1. ordered Bi₂Te₁.₅Se₁.₅(0001) surface (space group R3m): HSE06, as a correction to r2SCAN+rVV10 (remark: from the mean of two unlike faces) ionization energy (HSE06) 4.93 eV, depth of the HSE06 conduction band edge below the vacuum level at the most stable surface 4.54 eV
2. rhombohedral TiCdO₃(0001) surface, atoms: as cut, against: CdTe: HSE06, as a correction to r2SCAN+rVV10 ionization energy (HSE06) 4.75 eV, E_vac − EC (HSE06) 0.11 eV
3. Zr₃MgBa₂O₉(001) surface (space group P4/mmm): HSE06, as a correction to r2SCAN+rVV10 (remark: the crystal distorts in a learned potential) ionization energy (HSE06) 7.03 eV, E_vac − EC (HSE06) 3.10 eV
4. monoclinic TbO₂H(001) surface: HSE06, as a correction to r2SCAN+rVV10 (remark: 4f levels left out) ionization energy (HSE06) 5.59 eV, E_vac − EC (HSE06) 0.02 eV
5. Sm2(SeO3)3 (space group P-1), (100) surface: HSE06, as a correction to r2SCAN+rVV10 (remark: 4f levels left out) ionization energy (HSE06) 7.54 eV, E_vac − EC (HSE06) 2.26 eV
6. Mg4Te3S (space group Pmm2), (010) surface: HSE06, as a correction to r2SCAN+rVV10 (remark: from the mean of two faces 0.5 eV apart) ionization energy (HSE06) 6.12 eV, depth of the HSE06 conduction band edge below the vacuum level at the most stable surface 3.43 eV
7. Al₂ZnO₄ spinel(100) surface: HSE06, as a correction to r2SCAN+rVV10 ionization energy (HSE06) 7.31 eV, depth of the HSE06 conduction band edge below the vacuum level at the most stable surface 1.26 eV
8. InKTe₂(100) surface (space group I4/mcm): HSE06, as a correction to r2SCAN+rVV10 (remark: about 2.2 eV less on a face of like energy) ionization energy (HSE06) 5.74 eV, depth of the HSE06 conduction band edge below the vacuum level at the most stable surface 4.02 eV
9. SnAg₂Te₂S(100) surface (space group Cmc2₁): HSE06, as a correction to r2SCAN+rVV10 ionization energy (HSE06) 5.21 eV, depth of the HSE06 conduction band edge below the vacuum level at the most stable surface 4.50 eV
10. Ga2Te3 (space group Cc), (010) surface: HSE06, as a correction to r2SCAN+rVV10 ionization energy (HSE06) 5.06 eV, E_vac − EC (HSE06) 3.76 eV
11. NiCaTeO₆(0001) surface (space group P312), against: GaAs: HSE06, as a correction to r2SCAN+U ionization energy (HSE06) 5.90 eV, E_vac − EC (HSE06) 2.72 eV
12. K2TiTeO6 (space group P-31c), (0001) surface, against: water: HSE06, as a correction to r2SCAN+rVV10 ionization energy (HSE06) 4.54 eV, E_vac − EC (HSE06) 0.56 eV
13. TaMgLaCaO₆(001) surface (space group P2₁), against: GaAs: HSE06, as a correction to r2SCAN+rVV10 (remark: from the mean of two faces 0.7 eV apart; about 1.1 eV more on a face of like energy) ionization energy (HSE06) 6.51 eV, E_vac − EC (HSE06) 0.48 eV
14. tetragonal LaVO4 (space group I41/amd), (100) surface: HSE06, as a correction to r2SCAN+rVV10 ionization energy (HSE06) 8.30 eV, E_vac − EC (HSE06) 3.73 eV
15. alpha-Bi₂O₃(010) surface (space group P2₁/c): HSE06, as a correction to r2SCAN+rVV10 ionization energy (HSE06) 5.52 eV, E_vac − EC (HSE06) 2.20 eV
16. Sb₂Te₃(100) surface (space group Pnma): HSE06, as a correction to r2SCAN+rVV10 ionization energy (HSE06) 4.67 eV, E_vac − EC (HSE06) 4.04 eV